Calculated properties

- amorphous SiO2 surface with an OH density of 4.1 nm⁻², reaction O-H* + Ru(EtCp)(dmpd) → O-Ru(EtCp)* + Hdmpd (Ru(EtCp)(dmpd) = (2,4-dimethylpentadienyl)(ethylcyclopentadienyl)ruthenium) at a full inhibitor layer of (dimethylamino)trimethylsilane (bound by SiMe3(NMe2) + H* → SiC3H9* + C2H7N; 2.8 per nm²), surface cell area 1.45 nm², p = 10 Pa: transition-state theory on r2SCAN+rVV10 (remark: not checked against measurements; from a constrained structure, not a true saddle; one patch of a glass that a learned potential made; the slab has a lower form; with estimated vibrations) log10(r_net / s⁻¹) per site at 150 °C, competing reactions neglected -27.4, log10(r_net / s⁻¹) per site at 250 °C, competing reactions neglected -22.5, log10(r_net / s⁻¹) per site at 350 °C, competing reactions neglected -19.1
- clean (100)-oriented TiN surface, reaction HfCpCl3 → Hf(C5H5)Cl2* + Cl* (HfCpCl3 = trichloro(cyclopentadienyl)hafnium), surface cell area 1.16 nm², p = 10 Pa: transition-state theory on optB88-vdW//r2SCAN+rVV10 (remark: r2SCAN+rVV10 missed its lab check on sticking probabilities; the product can fall back, so it assumes a further step that takes 1 s) log10(r_net / s⁻¹) per site at 150 °C, competing reactions neglected -0.8, log10(r_net / s⁻¹) per site at 250 °C, competing reactions neglected -0.4, log10(r_net / s⁻¹) per site at 350 °C, competing reactions neglected -0.2, log10(r_net / s⁻¹) per site at 450 °C, competing reactions neglected -0.1
- bare Cu(111) surface, reaction [C4H9S]* + Ta(NMe2)5 → NMe2* + [C4H9S]Ta(NMe2)4 (Ta(NMe2)5 = pentakis(dimethylamido)tantalum) at a full inhibitor layer of butanethiol (bound by BuSH → C4H9S* + ½ H2; 6.1 per nm²), less one molecule per cell,, surface cell area 1.48 nm², p = 10 Pa: transition-state theory on optB88-vdW//r2SCAN+rVV10 (remark: not checked against measurements; a surface atom is drawn up, over an unknown barrier; an inhibitor lifts off the surface, over an unknown barrier; from a constrained structure, not a true saddle; includes a rearrangement of the surface; the final products' energy is unknown; the top may be a constrained point on the way into the layer; with estimated vibrations) log10(r_net / s⁻¹) per site at 150 °C, competing reactions neglected -20.0, log10(r_net / s⁻¹) per site at 250 °C, competing reactions neglected -16.5, log10(r_net / s⁻¹) per site at 350 °C, competing reactions neglected -14.1
- bare Ru(0001) surface, reaction SiH3(NiPr2) → SiH2(NiPr2)* + H* (SiH3(NiPr2) = (diisopropylamino)silane) at a full inhibitor layer of aniline (bound by aniline → C6H6N* + ½ H2; 1.9 per nm²), less one molecule per cell,, surface cell area 1.57 nm², p = 10 Pa: transition-state theory on r2SCAN+rVV10 (remark: not checked against measurements; an upper limit; other bonds change too; with estimated vibrations) log10(r_net / s⁻¹) per site at 150 °C, competing reactions neglected 4.3, log10(r_net / s⁻¹) per site at 250 °C, competing reactions neglected 4.3, log10(r_net / s⁻¹) per site at 350 °C, competing reactions neglected 4.3
- amorphous Si3N4 with 4.3 NH2 and 4.3 NH per nm², reaction [C2H3O2]* + Ru(dmbd)(CO)3 → [C2H3O2]Ru(dmbd)(CO)2* + CO (Ru(dmbd)(CO)3 = tricarbonyl(2,3-dimethylbutadiene)ruthenium) at a full inhibitor layer of acetic acid (bound by AcOH + NH2* → C2H3O2* + NH3; 4.3 per nm²), 1.16 nm² cell, gas at 10 Pa: transition-state theory on ωB97M-V//r2SCAN+rVV10 (remark: not checked against measurements; a spectator ligand has slipped on or left its metal; from a constrained structure, not a true saddle; its edge-sharing tetrahedra may be unusually reactive; one patch of a glass that a learned potential made; the slab has a lower form; the true top may be higher; with estimated vibrations) log10(r_net / s⁻¹) per site at 150 °C, competing reactions neglected -17.1, log10(r_net / s⁻¹) per site at 250 °C, competing reactions neglected -14.5, log10(r_net / s⁻¹) per site at 350 °C, competing reactions neglected -12.8
- amorphous HfO2 surface with an OH density of 6.7 nm⁻², reaction HfCl4 → HfCl3* + Cl* at a full inhibitor layer of bis(dimethylamino)dimethylsilane (bound by SiMe2(NMe2)2 + H* → SiC4H12N* + C2H7N; 1.7 per nm²), less one molecule per cell,, surface cell area 1.19 nm², p = 10 Pa: transition-state theory on r2SCAN+rVV10 (remark: not checked against measurements; one patch of a glass that a learned potential made; the product can fall back, so it assumes a further step that takes 1 s; with estimated vibrations) log10(r_net / s⁻¹) per site at 150 °C, competing reactions neglected -0.3, log10(r_net / s⁻¹) per site at 250 °C, competing reactions neglected -0.1, log10(r_net / s⁻¹) per site at 350 °C, competing reactions neglected 0.1
- Cu2O(100) with 5.6 bridging OH per nm² (a model of copper's native oxide), reaction O-H* + MoOCl4 → O-MoOCl3* + HCl, 1.43 nm² cell, gas at 10 Pa: transition-state theory on HSE06-D3(BJ)//r2SCAN+rVV10 (remark: r2SCAN+rVV10 missed its lab check on sticking probabilities; a spin crossing wasn't calculated; an electron probably moves on adsorption; its electronic state is in doubt; with estimated vibrations) log10(r_net / s⁻¹) per site at 150 °C, competing reactions neglected 4.1, log10(r_net / s⁻¹) per site at 250 °C, competing reactions neglected 4.2, log10(r_net / s⁻¹) per site at 350 °C, competing reactions neglected 4.1, log10(r_net / s⁻¹) per site at 450 °C, competing reactions neglected 4.1
- amorphous Al2O3 surface with an OH density of 7.2 nm⁻², reaction O-H* + MoOF4 → O-MoOF3* + HF at a full inhibitor layer of (dimethylamino)trimethylsilane (bound by SiMe3(NMe2) + H* → SiC3H9* + C2H7N; 2.7 per nm²), surface cell area 1.11 nm², p = 10 Pa: transition-state theory on optB88-vdW//r2SCAN+rVV10 (remark: not checked against measurements; one patch of a glass that a learned potential made; the slab has a lower form; with estimated vibrations) log10(r_net / s⁻¹) per site at 250 °C, competing reactions neglected -1.8, log10(r_net / s⁻¹) per site at 400 °C, competing reactions neglected -1.4, log10(r_net / s⁻¹) per site at 550 °C, competing reactions neglected -1.1
- Si(100)-(2×1) with H-Si-Si-H surface dimers (one H per dimer atom), reaction Si-H* + MoCl5 → Si-Cl* + MoHCl4 at a full inhibitor layer of butylphosphonic acid (bound by BuPO3H2 + H* → PC4H10O3* + H2; 5.1 per nm²), surface cell area 1.18 nm², p = 10 Pa: transition-state theory on optB88-vdW//r2SCAN+rVV10 (remark: not checked against measurements; a surface atom is drawn up, over an unknown barrier; from a constrained structure, not a true saddle; other bonds change too; the final products' energy is unknown; with estimated vibrations) log10(r_net / s⁻¹) per site at 250 °C, competing reactions neglected -19.8, log10(r_net / s⁻¹) per site at 400 °C, competing reactions neglected -15.5, log10(r_net / s⁻¹) per site at 550 °C, competing reactions neglected -12.7
- bare Mo(110) surface, reaction MoCl5 → MoCl4* + Cl* at a full inhibitor layer of acetic acid (bound by AcOH → C2H3O* + O* + ½ H2; 3.9 per nm²), surface cell area 1.54 nm², p = 10 Pa: transition-state theory on rev-vdW-DF2//r2SCAN+rVV10 (remark: not checked against measurements; from a constrained structure, not a true saddle; with estimated vibrations) log10(r_net / s⁻¹) per site at 250 °C, competing reactions neglected 4.1, log10(r_net / s⁻¹) per site at 400 °C, competing reactions neglected 4.0, log10(r_net / s⁻¹) per site at 550 °C, competing reactions neglected 1.4
- amorphous Ta2O5 surface with an OH density of 4.7 nm⁻², reaction O-H* + MoO2Cl2 → O-MoO2Cl* + HCl at a full inhibitor layer of butylphosphonic acid (bound by BuPO3H2 + OH* → PC4H10O3* + H2O; 4.7 per nm²), less one molecule per cell,, surface cell area 1.27 nm², p = 10 Pa: transition-state theory on r2SCAN+rVV10 (remark: not checked against measurements; one patch of a glass that a learned potential made; the reference layer relaxed to a lower form; the slab has a lower form; with estimated vibrations) log10(r_net / s⁻¹) per site at 250 °C, competing reactions neglected -7.2, log10(r_net / s⁻¹) per site at 400 °C, competing reactions neglected -5.8, log10(r_net / s⁻¹) per site at 550 °C, competing reactions neglected -4.9
- model native oxide of W: a-WO3, 4.1 OH nm⁻², reaction O-H* + MoCl5 → O-MoCl4* + HCl at a full inhibitor layer of butylphosphonic acid (bound by BuPO3H2 + OH* → PC4H10O3* + H2O; 1.4 per nm²), surface cell area 1.46 nm², p = 10 Pa: transition-state theory on r2SCAN+rVV10 (remark: not checked against measurements; from a constrained structure, not a true saddle; one patch of a glass that a learned potential made; the products lie above the transition state; the separated products may be too high; with estimated vibrations) log10(r_net / s⁻¹) per site at 250 °C, competing reactions neglected -3.8, log10(r_net / s⁻¹) per site at 400 °C, competing reactions neglected -2.5, log10(r_net / s⁻¹) per site at 550 °C, competing reactions neglected -1.8